When a neutral antimony-on-cadmium antisite in trigonal Cd2KCsSb2 (P-3m1) (periodic cell with 24 atoms) is calculated with HLE17 (remark: doubtful: the moment doesn't fit the electron count, so bands are partly filled on this k-mesh), the M_tot per cell is 0.637 μB and the highest spin moment of any atom is 0.151 μB.

When MgCu2SiSe3Te (Cm) is calculated with PET-OMat-S (machine-learned potential), the E_form is -0.46 eV atom⁻¹.

When rhombohedral yttrium orthoaluminate (R-3c) is calculated with DFT-r2SCAN, the lattice parameter a is 5.259 angstrom and the lattice parameter c is 12.63 angstrom.

When a neutral cadmium vacancy in cubic CdLi2Ge (Fm-3m) (pure-element reservoirs, 32-atom supercell) is calculated with DFT-PBEsol (remark: doubtful), the formation energy E_f is 0.46 eV.

When the (110) surface of cubic PbRhZrLi (F-43m) (9.2 Å slab) is calculated with r2SCAN+SOC, the electron affinity χ is 2.98 eV.

When Sr2ScBiO6 (P21/c) is calculated with r2SCAN+D3(BJ)-ATM, the atomic volume is 13.7 Å³ per atom.

When trigonal nickel selenide (P-3m1) is calculated with r2SCAN+rVV10, the mean density of states in a window of roughly ±0.4 eV centred on EF is 0.824 states/eV per atom.

When a substitutional niobium impurity at the magnesium site in tetragonal magnesium orthosilicate (I4_1/amd) (1 out of 8) is calculated with DFT (LDA) (remark: doubtful: the moment doesn't fit the electron count, so bands are partly filled on this k-mesh), the M_tot per cell is 2.253 μB and the highest spin moment of any atom is 1.578 μB.

We ran DFT-r2SCAN on a substitutional barium impurity at the actinium site in rhombohedral AcNa2RbI6 (R3) (1 out of 4) and found that its lattice parameter a is 8.323 angstrom, its lattice parameter c is 22.92 angstrom, its average distance from the dopant site to its 6 nearest neighbors is 3.467 angstrom and its relative change in mean atomic volume is 0.058 %.

When a slab cut parallel to the (100) plane of Al5Pd2Zr (around 10 Å in thickness, indices relative to the ordered structure's axes) is calculated with DFT-HSE06, the WF is 4.52 eV.

When the (001) surface of CoPt2 (Cmcm) (3.8 Å film) is calculated with DFT-PBEsol, the average nearest-neighbor distance is 2.489 angstrom, the film thickness measured between the outermost atomic centers is 1.898 angstrom and the minimum interatomic distance is 2.385 angstrom.

When a neutral tin vacancy in monoclinic Sn2La5O12 (C2/m) (periodic cell with 38 atoms) is calculated with DFT-PBEsol, the mean density of states in a window of roughly ±0.4 eV centred on EF is 0.862 states/eV per atom.